| Compound | System | Functional | Remark | Electronic reaction energy [eV] | Reaction free energy with each gas at 1 bar (200 °C) [eV] | Reaction free energy with each gas at 1 bar (300 °C) [eV] | Reaction free energy with each gas at 1 bar (400 °C) [eV] |
|---|---|---|---|---|---|---|---|
| reaction Ru(acac)3(g) + 3 CH3OH(g) → Ru(s) + 15/2 CH3CHO(g) + 3/2 CH2CO(g) | acac: acetylacetonate | optB88-vdW//rev-vdW-DF2 | this method missed its lab check, putting depositions too far uphill | 4.46 | -0.58 | -1.49 | -2.38 |
| the reaction Mo((CH3)3CN)2(N(CH3)2)2(g) + 12 H2O(g) → Mo(s) + 12 CO(g) + 27 H2(g) + 2 N2(g) | - | rev-vdW-DF2 | this method missed its lab check, putting depositions too far uphill | 25.87 | 2.66 | -0.96 | -4.63 |
| the reaction 1/2 [RhCl(CO)2]2(g) + 1/3 H2(g) → Rh(s) + 2 CO(g) + 2/3 HCl(g) + 1/3 Cl(g) | - | RPBE//rev-vdW-DF2 | this method missed its lab check, putting depositions too far uphill | 2.40 | 0.86 | 0.57 | 0.28 |
| the reaction Ir(cod)Cp(g) + 5/4 CH3CH2OH(g) → Ir(s) + 13/8 cod(g) + 5/4 CH3CHO(g) | cod: 1,5-cyclooctadiene | optB88-vdW//rev-vdW-DF2 | this method missed its lab check, putting depositions too far uphill | -0.08 | -0.76 | -0.89 | -1.02 |
| reaction NiCp(NO)(g) + Si2H6(g) → NiSi2(s) + 2 C2H2(g) + CO(g) + 2 H2(g) + NH3(g) | - | RPBE//rev-vdW-DF2 | this method missed its lab check, putting depositions too far uphill | 1.12 | -1.65 | -2.19 | -2.74 |
| reaction Ni(CO)4(g) + Al(CH3)3(g) → NiAl(s) + 3/2 C2H6(g) + 4 CO(g) | - | optB88-vdW//rev-vdW-DF2 | this method missed its lab check, putting depositions too far uphill | 0.69 | -1.30 | -1.69 | -2.08 |
| reaction Co(acac)3(g) + 2 SiH2Cl2(g) → CoSi2(s) + 2 CH3CCH(g) + 3 CH2CO(g) + 3 CO(g) + 7/2 H2(g) + 4 HCl(g) | acac: acetylacetonate | r2SCAN+rVV10//rev-vdW-DF2 | this method missed its lab check, putting depositions too far uphill | 16.71 | 6.16 | 4.28 | 2.41 |
| reaction TaCp(CO)4(g) + 4 SiH3Cl(g) → TaSi2(s) + 2 SiH2Cl2(g) + 5/2 C2H4(g) + 4 CO(g) + 3/2 H2(g) | - | optB88-vdW//rev-vdW-DF2 | this method missed its lab check, putting depositions too far uphill | 2.28 | -1.04 | -1.73 | -2.41 |
| reaction Ir(acac)3(g) + AlCl3(g) + 12 H2(g) → IrAl(s) + 15/2 C2H4(g) + 3 HCl(g) + 6 H2O(g) | acac: acetylacetonate | RPBE//rev-vdW-DF2 | this method missed its lab check, putting depositions too far uphill | -0.97 | -3.13 | -3.83 | -4.49 |
| reaction 11/4 IrSi(s) + Ir(CH2CHCH2)(CO)3(g) → 5/4 Ir3Si(s) + 3/2 SiO2(s) + 19/4 C(s) + 5/4 CH4(g) | - | r2SCAN+rVV10//rev-vdW-DF2 | this method missed its lab check, putting depositions too far uphill | -9.68 | -8.87 | -8.71 | -8.55 |
| reaction WO2Cl2(g) + 5 SiH3N(CH3)2(g) → WSi2(s) + 5 CH3NCH2(g) + SiCl2(g) + 2 SiO(g) + 10 H2(g) | - | r2SCAN+rVV10//rev-vdW-DF2 | this method missed its lab check, putting depositions too far uphill | 10.98 | 2.48 | 0.97 | -0.54 |
| the reaction Ti(CH3)Cl3(g) + 13/2 [AlH(CH3)2]2(g) → Al3Ti(s) + 7 Al(CH3)3(g) + 3 Al(CH3)2Cl(g) + 13/2 H2(g) | - | r2SCAN+rVV10//rev-vdW-DF2 | this method missed its lab check, putting depositions too far uphill | 3.21 | -3.32 | -4.58 | -5.83 |
| reaction of gaseous RuH2(PF3)4 with 6 Al(C2H5)3(g) to give solid RuAl6, 4 PF3(g), 18 C2H4(g) and 10 H2(g) | - | rev-vdW-DF2 | this method missed its lab check, putting depositions too far uphill | 15.85 | -2.57 | -5.82 | -9.04 |
| the reaction Ti(N(CH3)2)3Cp(g) + Al(C2H5)3(g) → TiAl(s) + 7 C2H4(g) + 3 HCN(g) + 7/2 H2(g) | - | rev-vdW-DF2 | this method missed its lab check, putting depositions too far uphill | 11.52 | 2.23 | 0.58 | -1.07 |
| reaction of gaseous Mo(CO)6 with 2 SiH3CH3(g) to give solid MoSi2, 6 CO(g), 2 H2(g) and 2 CH4(g) | - | optB88-vdW//rev-vdW-DF2 | this method missed its lab check, putting depositions too far uphill | 3.20 | -1.35 | -2.24 | -3.11 |
| reaction 5/6 [Al(N(CH3)2)3]2(g) + 1/2 [CoCl2]2(g) → CoAl(s) + 2/3 AlCl3(g) + 5 CH3NCH2(g) + 5/2 H2(g) | - | r2SCAN+rVV10//rev-vdW-DF2 | this method missed its lab check, putting depositions too far uphill | 6.32 | 0.47 | -0.55 | -1.57 |